Task: estimate the one-shot HSE06 on r2SCAN+rVV10 orbitals and geometries result for a substrate-free HfO2 film 5 cation layers thick, cut parallel to the (211) plane of the antipolar Pbca crystal (indexed with a = 10.0 Å, b = 5.2 Å, c = 5.0 Å, 4 × (O → NH) per 89 Å² on each surface) (remark: not checked against measurements).
Answer: surface energy per unit area (mean of both faces, relative to the crystal and free NH3 and H2O at 0 K) 1.94 J/m2, energy above the monoclinic bulk (space group P21/c), with NH3 and H2O referenced to the free molecules at 0 K 598.3 meV per cation, polymorph energy of the bulk from which the slab was cut, measured from the monoclinic (P21/c) bulk 56.9 meV per cation and reaction energy relative to the bare film per O replaced by NH, with NH3 consumed and H2O released (negative if favorable) 0.978 eV

Q: What does r2SCAN+rVV10 give for a substrate-free Hf0.5Zr0.5O2 film 6 cation layers thick, cut parallel to the (100) plane of the antipolar Pbca crystal (hkl relative to a 10.0 Å × 5.2 Å × 5.1 Å cell, alternating Hf and Zr cation planes, each surface covered with 2 HF per 27 Å² cell) (remark: not checked against measurements)?
A: The surface energy per unit area (mean of both faces, relative to the crystal and free HF at 0 K) is -0.82 J/m2, the excess energy over the bulk monoclinic (P21/c) polymorph and free HF molecules at 0 K is -205.9 meV per cation and the polymorph energy of the bulk from which the slab was cut, measured from the monoclinic (P21/c) bulk is 21.6 meV per cation.

Task: estimate the r2SCAN+rVV10 result for a 4-cation-layer (0001) free-standing slab of La2O3 in the hexagonal P-3m1 phase (orientation referred to a 3.9 Å × 3.9 Å × 6.1 Å cell, 2×2 periodic cell, after adsorption of 1 NH3 per 53 Å² on each face) (remark: not checked against measurements).
Answer: surface energy per unit area (mean of both faces, relative to the crystal and free NH3 at 0 K) 0.78 J/m2, film energy relative to the bulk hexagonal (P-3m1) phase and free NH3 molecules at 0 K 325.6 meV per cation and [E(slab + n NH3) − E(bare slab) − n E(NH3)]/n -0.641 eV

Q: What does r2SCAN+rVV10 give for an unsupported (100) nanosheet of 2 cation layers taken from the Pbcn polymorph of SnO2 (isostructural with α-PbO2) (Miller indices referred to a 4.7 × 5.7 × 5.2 Å cell, clean surface) (remark: not checked against measurements)?
A: The surface energy per unit area (mean of both faces) is 2.04 J/m2, the total energy referenced to the bulk rutile structure (space group P42/mnm) is 1951.0 meV per cation, the bulk transformation energy from rutile (P42/mnm) to the polymorph from which the slab was cut is 41.3 meV per cation and the size of the vacuum-level shift from one face to the other is 0.00 eV.

Q: What does LDA on r2SCAN+rVV10 geometries give for anatase TiO2 (100) (bulk I41/amd, free-standing slab, 8 cation layers) (2×1 slab, both faces treated alike, 2 × (2 N substituting 3 O) per face, per 72 Å² cell) (remark: not checked against measurements)?
A: The surface energy per unit area (mean of both faces, relative to the crystal and free NH3 and H2O at 0 K) is 3.07 J/m2, the reaction energy per 3 O replaced by 2 N in the bare film, consuming NH3 and releasing H2O (negative if favorable) is 4.861 eV and the size of the vacuum-level shift from one face to the other is 0.00 eV.

Q: What does r2SCAN on r2SCAN+rVV10 geometries give for a freestanding (100) film of cubic-phase CeO2 (fluorite, space group Fm-3m) with a thickness of 6 cation layers (1 × (2 N replacing 3 O) per surface in a 29 Å² cell) (remark: not checked against measurements)?
A: The surface energy per unit area (mean of both faces, relative to the crystal and free NH3 and H2O at 0 K) is 4.42 J/m2, the energy relative to the bulk cubic (fluorite, Fm-3m) phase and free NH3 and H2O at 0 K is 1355.3 meV per cation, the reaction energy per 3 O replaced by 2 N in the bare film, consuming NH3 and releasing H2O (negative if favorable) is 5.056 eV and the size of the vacuum-level shift from one face to the other is 0.00 eV.

Task: estimate the r2SCAN on r2SCAN+rVV10 geometries result for a free-standing (010) film of 10 cation layers cut from β (C2/m) Ga2O3 (indexed on a 12.2 × 3.0 × 5.8 Å cell, with 2 × (O replaced by 2 Cl) on each face per 69 Å² cell) (remark: not checked against measurements).
Answer: surface energy per unit area (mean of both faces, relative to the crystal and free HCl and H2O at 0 K) 0.66 J/m2, energy relative to the bulk β (C2/m) phase and free HCl and H2O at 0 K 141.7 meV per cation, substitution energy per O replaced with 2 Cl, relative to the clean slab, with HCl as reactant and H2O as by-product (negative if exothermic) -1.879 eV and size of the vacuum-level shift from one face to the other 0.00 eV

Q: What does PBEsol on r2SCAN+rVV10 geometries give for a free-standing (110) film of 4 cation layers cut from rutile (P42/mnm) GeO2 (2×1 cell, with 2 HF taken up on each face per 36 Å² cell) (remark: not checked against measurements)?
A: The surface energy per unit area (mean of both faces, relative to the crystal and free HF at 0 K) is -0.33 J/m2, the energy with respect to bulk rutile (P42/mnm) and gas-phase HF at 0 K is -91.3 meV per cation and the [E(slab + n HF) − E(bare slab) − n E(HF)]/n is -1.482 eV.